Calculated properties

MgSiO₃ ilmenite
functional: GGA-PBEsol
theoretical Eg: 5.61 eV
lab value: MgSiO3 (enstatite, Pbca): band gap = 8.8 eV (300 K, normal-incidence specular reflectance)

trigonal NbSSe (P3̄m1), atomically thin sheet, 3 layers thick
functional: DFT-LDA
theoretical Eg: 0.00 eV